Task: estimate the PBEsol result for Ca3Cu6As3Sb2P (P31m) (remark: doubtful: the cell and its end members may not have kept one structure).
Answer: mixing enthalpy with respect to P3m1 CaCu2AsSb and P3m1 CaCu2AsP 4.48 meV per atom